Relaxed structures from a DFT study of interstitial He at the 90° Shockley partial in Si (Fd-3m)

They can include metastable forms and reference structures, such as a clean host or a free molecule. Learned potentials proposed many of the starting structures, and made any amorphous part.

The defect in the dipole's cell (HeSi576), relaxed in r2SCAN:
577
Lattice="18.8602 -18.9094 0.0129 21.0645 18.9094 -0.0214 0 0 15.3992" pbc="T T T"
Si 19.645 -16.148 0.019
Si 21.833 -15.347 0.019
Si 15.075 -12.991 0.015
Si 21.74 -12.99 0.014
Si 17.296 -12.199 0.017
Si 23.924 -12.161 0.013
Si 10.549 -9.867 0.017
Si 17.262 -9.834 0.013
Si 23.898 -9.82 0.009
Si 19.487 -9.051 0.012
Si 19.516 -6.691 0.013
Si 26.124 -6.699 0.001
Si 8.259 -5.885 0.009
Si 15.068 -5.895 0.006
Si 21.743 -5.902 0.01
Si 28.336 -5.932 0.023
Si 28.379 -3.587 0.032
Si 15.166 -3.529 0.005
Si 21.842 -3.543 0.013
Si 3.681 -2.758 0.02
Si 17.439 -2.755 0.005
Si 24.073 -2.753 0.008
Si 17.737 -0.405 0.013
Si 1.09 0.398 0.032
Si 19.976 0.399 -0.005
Si 20.259 2.749 0.006
Si 34.021 2.718 0.021
Si 7.342 2.79 0.001
Si 13.745 2.896 0.016
Si 29.336 3.424 0.043
Si 22.51 3.544 0.006
Si 15.954 3.607 0.007
Si 36.231 3.555 0.006
Si 29.363 5.823 0.021
Si 16.016 5.943 0.009
Si 22.617 5.902 0.004
Si 31.61 6.641 -0.001
Si 18.226 6.713 0.002
Si 24.863 6.676 0.007
Si 24.893 9.043 0.003
Si 11.643 9.063 -0.009
Si 18.247 9.06 0.003
Si 13.848 9.828 0.024
Si 27.128 9.825 0.014
Si 20.456 9.851 -0.002
Si 20.421 12.206 -0.005
Si 27.103 12.202 0.001
Si 16.019 12.942 -0.012
Si 22.63 12.995 -0.006
Si 22.537 15.353 -0.008
Si 18.102 16.136 -0.012
Si 3.354 -0.398 0.082
Si 7.633 0.427 0.071
Si 13.825 12.161 0.056
Si 30.594 -2.854 0.155
Si 13.349 0.614 0.263
Si 31.141 -0.61 0.656
Si 11.136 0.617 1.254
Si 33.341 -0.605 1.664
Si 11.718 -3.424 1.806
Si 10.58 2.868 1.76
Si 16.329 -16.144 1.943
Si 18.529 -15.343 1.944
Si 18.425 -12.987 1.939
Si 25.026 -12.959 1.923
Si 13.898 -12.254 1.939
Si 20.632 -12.197 1.937
Si 13.892 -9.861 1.93
Si 20.597 -9.841 1.933
Si 27.187 -9.819 1.907
Si 16.132 -9.061 1.94
Si 29.404 -9.095 1.926
Si 9.431 -9.043 1.943
Si 22.805 -9.042 1.935
Si 29.399 -6.775 1.933
Si 16.164 -6.685 1.942
Si 22.832 -6.692 1.933
Si 9.434 -6.638 1.93
Si 18.411 -5.906 1.938
Si 25.047 -5.91 1.927
Si 11.686 -5.824 1.869
Si 25.136 -3.558 1.929
Si 4.835 -3.537 1.948
Si 18.512 -3.542 1.942
Si 33.747 -2.895 1.928
Si 20.762 -2.75 1.934
Si 14.055 -2.7 1.908
Si 21.042 -0.398 1.915
Si 27.613 -0.43 1.887
Si 23.313 0.391 1.867
Si 37.718 0.405 1.917
Si 23.62 2.74 1.92
Si 4.079 2.76 1.934
Si 16.967 2.757 1.937
Si 32.734 3.39 1.934
Si 19.193 3.548 1.933
Si 25.915 3.489 1.917
Si 6.23 3.608 1.905
Si 12.713 3.731 1.921
Si 32.721 5.803 1.922
Si 19.297 5.904 1.929
Si 25.989 5.866 1.922
Si 12.736 6.038 1.931
Si 14.95 6.741 1.934
Si 21.522 6.698 1.928
Si 8.343 6.768 1.862
Si 28.267 9.025 1.938
Si 14.953 9.069 1.945
Si 21.555 9.058 1.926
Si 17.153 9.849 1.929
Si 23.781 9.845 1.926
Si 17.117 12.192 1.926
Si 23.755 12.21 1.923
Si 19.309 12.99 1.922
Si 25.979 13.006 1.926
Si 19.21 15.34 1.913
Si 21.397 16.143 1.915
Si 21.088 18.502 1.927
Si 31.592 -6.009 2.02
Si 27.353 -2.787 1.959
Si 7.058 -2.707 1.956
Si 14.529 -0.372 2.009
Si 4.486 0.414 2
Si 16.747 0.403 1.961
Si 30.385 2.644 2.032
Si 28.252 6.625 1.96
Si 31.572 -3.685 2.089
Si 6.797 -0.34 2.107
Si 29.813 0.337 2.32
Si 11.235 -0.342 3.462
Si 34.253 0.338 3.676
Si 9.47 3.684 3.695
Si 26.089 -9.069 3.839
Si 12.775 -9.031 3.847
Si 12.791 -6.631 3.825
Si 24.071 -2.759 3.849
Si 10.658 -2.649 3.754
Si 24.294 -0.404 3.825
Si 36.568 -0.415 3.783
Si 1.112 0.406 3.844
Si 26.513 0.369 3.778
Si 33.989 2.704 3.829
Si 13.686 2.784 3.827
Si 22.524 3.541 3.846
Si 36.213 3.533 3.836
Si 22.629 5.904 3.848
Si 9.451 6.009 3.764
Si 24.877 6.681 3.845
Si 18.237 9.04 3.85
Si 24.91 9.058 3.846
Si 20.413 12.195 3.847
Si 27.146 12.249 3.847
Si 22.62 12.984 3.846
Si 22.519 15.341 3.84
Si 18.108 16.147 3.837
Si 19.652 -16.145 3.868
Si 21.837 -15.341 3.87
Si 15.066 -13.01 3.858
Si 21.737 -12.991 3.862
Si 17.29 -12.213 3.861
Si 23.928 -12.193 3.857
Si 10.547 -9.871 3.864
Si 23.89 -9.851 3.856
Si 17.262 -9.848 3.859
Si 19.487 -9.06 3.858
Si 19.519 -6.7 3.857
Si 26.091 -6.742 3.85
Si 28.306 -6.04 3.854
Si 15.052 -5.869 3.864
Si 21.743 -5.904 3.856
Si 8.322 -5.806 3.864
Si 28.328 -3.733 3.865
Si 34.817 -3.61 3.878
Si 15.124 -3.491 3.87
Si 21.845 -3.549 3.853
Si 8.311 -3.39 3.854
Si 3.656 -2.768 3.864
Si 17.416 -2.741 3.867
Si 3.342 -0.407 3.869
Si 17.721 -0.391 3.922
Si 13.431 0.426 3.901
Si 19.993 0.399 3.874
Si 26.986 2.696 3.878
Si 20.272 2.75 3.855
Si 7.298 2.892 3.856
Si 15.902 3.556 3.857
Si 29.357 5.818 3.916
Si 15.993 5.908 3.859
Si 31.608 6.635 3.855
Si 18.208 6.69 3.852
Si 11.643 6.774 3.852
Si 11.638 9.094 3.858
Si 13.856 9.818 3.877
Si 20.445 9.839 3.851
Si 27.151 9.856 3.855
Si 13.84 12.14 3.908
Si 16.018 12.957 3.861
Si 30.462 -2.87 4.025
Si 29.325 3.419 3.98
Si 7.708 0.602 4.123
Si 29.909 -0.619 4.533
Si 9.91 0.608 5.124
Si 27.694 -0.616 5.524
Si 10.447 2.852 5.628
Si 11.708 -3.434 5.739
Si 33.414 -0.431 5.706
Si 37.709 0.397 5.698
Si 8.358 6.749 5.714
Si 21.112 18.51 5.738
Si 16.305 -16.154 5.785
Si 18.512 -15.355 5.791
Si 18.415 -12.997 5.789
Si 25.025 -12.944 5.796
Si 13.941 -12.205 5.783
Si 20.624 -12.207 5.788
Si 20.587 -9.851 5.786
Si 13.914 -9.83 5.77
Si 27.194 -9.828 5.76
Si 22.794 -9.06 5.78
Si 29.399 -9.065 5.794
Si 9.429 -9.049 5.79
Si 16.15 -9.047 5.781
Si 16.179 -6.68 5.778
Si 22.814 -6.714 5.782
Si 29.396 -6.743 5.802
Si 9.433 -6.647 5.786
Si 31.6 -6.001 5.842
Si 18.423 -5.904 5.781
Si 25.025 -5.944 5.775
Si 11.679 -5.832 5.763
Si 4.819 -3.554 5.78
Si 25.085 -3.609 5.778
Si 18.528 -3.546 5.779
Si 27.295 -2.898 5.769
Si 33.702 -2.793 5.781
Si 7.028 -2.71 5.77
Si 14.015 -2.694 5.818
Si 20.777 -2.75 5.778
Si 21.063 -0.4 5.791
Si 4.324 0.408 5.82
Si 16.587 0.409 5.846
Si 23.302 0.403 5.773
Si 4.083 2.772 5.782
Si 16.954 2.752 5.785
Si 23.601 2.753 5.781
Si 19.189 3.541 5.777
Si 25.876 3.524 5.783
Si 32.86 3.51 5.785
Si 6.239 3.63 5.8
Si 12.66 3.585 5.754
Si 12.704 5.93 5.762
Si 19.295 5.9 5.777
Si 25.973 5.891 5.781
Si 32.785 5.882 5.774
Si 14.916 6.697 5.784
Si 21.523 6.689 5.774
Si 28.23 6.66 5.812
Si 14.936 9.036 5.798
Si 21.555 9.049 5.773
Si 28.258 9.046 5.788
Si 17.144 9.818 5.776
Si 23.781 9.833 5.772
Si 17.12 12.159 5.771
Si 23.75 12.198 5.768
Si 19.305 12.989 5.77
Si 25.972 12.991 5.77
Si 19.214 15.346 5.765
Si 21.404 16.146 5.766
Si 31.577 -3.678 5.896
Si 6.531 -0.375 5.882
Si 14.265 -0.333 5.947
Si 30.638 2.677 5.89
Si 31.232 0.37 6.18
Si 9.816 -0.373 7.309
Si 26.777 0.326 7.542
Si 10.407 -2.682 7.596
Si 24.451 -0.412 7.641
Si 34.543 0.387 7.568
Si 9.466 3.676 7.587
Si 9.442 5.998 7.641
Si 19.645 -16.148 7.717
Si 21.833 -15.347 7.718
Si 15.075 -12.992 7.714
Si 21.74 -12.99 7.713
Si 17.296 -12.199 7.716
Si 23.925 -12.161 7.712
Si 10.549 -9.867 7.717
Si 17.262 -9.835 7.712
Si 23.898 -9.819 7.708
Si 12.784 -9.052 7.697
Si 19.487 -9.051 7.711
Si 26.106 -9.038 7.685
Si 12.813 -6.667 7.675
Si 19.517 -6.691 7.711
Si 26.125 -6.699 7.7
Si 8.259 -5.885 7.71
Si 15.068 -5.895 7.705
Si 21.744 -5.902 7.707
Si 28.337 -5.931 7.721
Si 28.383 -3.585 7.73
Si 34.803 -3.634 7.682
Si 8.185 -3.512 7.698
Si 15.166 -3.529 7.704
Si 21.845 -3.543 7.707
Si 3.681 -2.758 7.719
Si 17.439 -2.755 7.704
Si 24.078 -2.753 7.698
Si 17.737 -0.405 7.713
Si 36.742 -0.407 7.656
Si 1.091 0.398 7.725
Si 19.975 0.4 7.694
Si 20.259 2.749 7.706
Si 27.027 2.688 7.669
Si 34.023 2.714 7.709
Si 7.342 2.79 7.701
Si 13.745 2.896 7.716
Si 22.51 3.544 7.706
Si 15.954 3.607 7.707
Si 36.232 3.554 7.703
Si 29.364 5.823 7.724
Si 16.016 5.943 7.709
Si 22.617 5.902 7.704
Si 31.61 6.641 7.7
Si 11.646 6.74 7.682
Si 18.226 6.713 7.703
Si 24.863 6.676 7.707
Si 24.893 9.043 7.703
Si 11.642 9.062 7.69
Si 18.247 9.06 7.705
Si 13.848 9.825 7.724
Si 27.128 9.825 7.715
Si 20.455 9.851 7.698
Si 20.421 12.206 7.696
Si 27.103 12.202 7.701
Si 16.019 12.941 7.687
Si 22.631 12.995 7.694
Si 22.537 15.353 7.691
Si 18.101 16.136 7.688
Si 3.355 -0.398 7.778
Si 7.632 0.427 7.771
Si 29.337 3.424 7.751
Si 13.824 12.157 7.755
Si 30.598 -2.851 7.855
Si 13.349 0.614 7.963
Si 31.16 -0.609 8.371
Si 11.136 0.617 8.954
Si 33.395 -0.583 9.329
Si 11.719 -3.424 9.505
Si 10.58 2.868 9.459
Si 16.331 -16.141 9.64
Si 18.531 -15.342 9.642
Si 18.426 -12.986 9.638
Si 25.025 -12.96 9.622
Si 13.899 -12.254 9.638
Si 20.633 -12.197 9.636
Si 13.893 -9.862 9.629
Si 20.596 -9.841 9.632
Si 27.184 -9.822 9.606
Si 16.132 -9.061 9.639
Si 29.402 -9.097 9.625
Si 9.431 -9.044 9.643
Si 22.804 -9.043 9.634
Si 29.395 -6.779 9.632
Si 16.165 -6.685 9.641
Si 22.829 -6.693 9.632
Si 9.435 -6.639 9.63
Si 18.411 -5.906 9.637
Si 25.044 -5.913 9.625
Si 11.686 -5.824 9.569
Si 25.126 -3.56 9.624
Si 4.834 -3.536 9.648
Si 18.514 -3.542 9.64
Si 33.736 -2.893 9.617
Si 20.765 -2.751 9.63
Si 14.055 -2.7 9.608
Si 21.043 -0.399 9.613
Si 27.614 -0.436 9.587
Si 23.314 0.389 9.563
Si 37.726 0.409 9.607
Si 23.621 2.739 9.619
Si 4.078 2.76 9.633
Si 16.967 2.757 9.637
Si 32.738 3.382 9.631
Si 19.193 3.548 9.633
Si 25.916 3.487 9.616
Si 6.229 3.607 9.604
Si 12.713 3.732 9.621
Si 32.723 5.798 9.62
Si 19.297 5.903 9.629
Si 25.989 5.864 9.621
Si 12.736 6.039 9.63
Si 14.95 6.742 9.635
Si 21.522 6.698 9.628
Si 8.342 6.766 9.561
Si 28.267 9.025 9.638
Si 14.953 9.069 9.645
Si 21.555 9.058 9.626
Si 23.78 9.845 9.626
Si 17.152 9.852 9.629
Si 17.115 12.196 9.628
Si 23.755 12.21 9.623
Si 19.308 12.992 9.621
Si 25.979 13.007 9.626
Si 19.21 15.342 9.614
Si 21.397 16.144 9.614
Si 21.092 18.504 9.62
Si 31.589 -6.014 9.717
Si 27.341 -2.792 9.652
Si 7.058 -2.707 9.656
Si 14.529 -0.372 9.709
Si 4.483 0.413 9.7
Si 16.747 0.403 9.661
Si 30.388 2.632 9.736
Si 28.252 6.625 9.661
Si 31.549 -3.693 9.795
Si 6.795 -0.34 9.806
Si 29.815 0.32 10.035
Si 11.235 -0.342 11.162
Si 34.304 0.363 11.375
Si 9.47 3.684 11.395
Si 26.08 -9.081 11.539
Si 12.775 -9.032 11.546
Si 12.791 -6.632 11.524
Si 24.068 -2.76 11.548
Si 10.658 -2.649 11.453
He 32.304 -1.474 11.454
Si 24.289 -0.406 11.522
Si 36.596 -0.405 11.483
Si 1.108 0.405 11.545
Si 26.507 0.367 11.473
Si 34.002 2.718 11.528
Si 13.686 2.784 11.527
Si 22.524 3.54 11.545
Si 36.222 3.543 11.536
Si 22.629 5.904 11.547
Si 9.451 6.008 11.464
Si 24.876 6.681 11.544
Si 18.236 9.041 11.55
Si 24.91 9.058 11.545
Si 20.412 12.197 11.547
Si 27.146 12.25 11.546
Si 22.62 12.985 11.545
Si 22.519 15.342 11.54
Si 18.107 16.152 11.536
Si 19.65 -16.146 11.568
Si 21.835 -15.344 11.569
Si 15.071 -13.003 11.558
Si 21.734 -12.994 11.562
Si 17.293 -12.208 11.561
Si 23.925 -12.199 11.557
Si 10.548 -9.874 11.563
Si 23.883 -9.858 11.555
Si 17.264 -9.845 11.559
Si 19.488 -9.058 11.558
Si 26.076 -6.758 11.551
Si 19.519 -6.699 11.556
Si 28.289 -6.068 11.556
Si 15.052 -5.869 11.564
Si 21.742 -5.905 11.556
Si 8.322 -5.805 11.564
Si 28.257 -3.768 11.57
Si 34.811 -3.597 11.576
Si 15.125 -3.492 11.569
Si 21.843 -3.55 11.552
Si 8.31 -3.39 11.554
Si 3.656 -2.767 11.563
Si 17.418 -2.742 11.566
Si 3.339 -0.406 11.569
Si 17.722 -0.392 11.621
Si 13.431 0.427 11.6
Si 19.994 0.397 11.572
Si 20.272 2.749 11.555
Si 26.987 2.694 11.577
Si 7.297 2.892 11.556
Si 15.902 3.556 11.557
Si 29.358 5.815 11.616
Si 15.993 5.908 11.559
Si 31.609 6.63 11.554
Si 18.208 6.691 11.552
Si 11.643 6.775 11.552
Si 11.638 9.095 11.558
Si 13.856 9.82 11.577
Si 20.445 9.84 11.551
Si 27.15 9.857 11.555
Si 13.839 12.143 11.608
Si 16.016 12.967 11.56
Si 30.373 -2.927 11.732
Si 29.326 3.415 11.68
Si 7.706 0.602 11.823
Si 29.865 -0.649 12.25
Si 9.909 0.608 12.823
Si 27.668 -0.616 13.232
Si 10.447 2.852 13.327
Si 11.709 -3.435 13.438
Si 33.462 -0.399 13.431
Si 37.711 0.402 13.409
Si 8.357 6.748 13.414
Si 21.112 18.512 13.445
Si 16.305 -16.15 13.488
Si 18.513 -15.354 13.492
Si 18.415 -12.996 13.49
Si 25.024 -12.945 13.496
Si 13.941 -12.207 13.483
Si 20.623 -12.207 13.488
Si 20.585 -9.852 13.486
Si 13.914 -9.831 13.47
Si 27.193 -9.829 13.46
Si 22.792 -9.062 13.48
Si 29.399 -9.065 13.494
Si 9.429 -9.05 13.489
Si 16.149 -9.047 13.481
Si 16.178 -6.68 13.478
Si 22.81 -6.716 13.483
Si 29.396 -6.743 13.503
Si 9.433 -6.648 13.485
Si 31.601 -5.994 13.542
Si 18.423 -5.905 13.481
Si 25.019 -5.948 13.477
Si 11.68 -5.832 13.463
Si 4.819 -3.553 13.479
Si 25.067 -3.612 13.486
Si 18.528 -3.546 13.479
Si 27.27 -2.9 13.481
Si 20.778 -2.751 13.48
Si 33.706 -2.777 13.49
Si 7.028 -2.71 13.47
Si 14.016 -2.694 13.518
Si 21.062 -0.401 13.49
Si 4.322 0.407 13.521
Si 16.588 0.409 13.545
Si 23.3 0.403 13.472
Si 4.082 2.772 13.482
Si 16.955 2.751 13.484
Si 23.6 2.752 13.48
Si 19.189 3.541 13.476
Si 25.874 3.524 13.481
Si 32.861 3.503 13.487
Si 6.238 3.629 13.5
Si 12.659 3.585 13.454
Si 12.704 5.931 13.462
Si 19.295 5.9 13.476
Si 25.973 5.89 13.479
Si 32.785 5.877 13.475
Si 14.916 6.698 13.484
Si 21.523 6.689 13.473
Si 28.23 6.66 13.509
Si 14.936 9.038 13.498
Si 21.555 9.049 13.473
Si 28.258 9.046 13.487
Si 17.143 9.821 13.475
Si 23.781 9.833 13.472
Si 17.118 12.163 13.469
Si 23.75 12.198 13.467
Si 19.304 12.991 13.47
Si 25.972 12.992 13.469
Si 19.214 15.348 13.463
Si 21.404 16.147 13.466
Si 31.571 -3.67 13.589
Si 6.53 -0.375 13.582
Si 14.265 -0.333 13.646
Si 30.638 2.663 13.585
Si 31.239 0.35 13.859
Si 9.816 -0.373 15.008
Si 26.764 0.331 15.247
Si 10.407 -2.682 15.296
Si 24.444 -0.411 15.344
Si 34.533 0.389 15.327
Si 9.466 3.676 15.287
Si 9.443 5.998 15.341
Si 12.784 -9.053 15.397
Si 26.105 -9.039 15.385
Si 12.813 -6.667 15.374
Si 34.805 -3.633 15.383
Si 8.185 -3.512 15.397
Si 36.736 -0.407 15.365
Si 27.024 2.691 15.368
Si 11.647 6.741 15.382
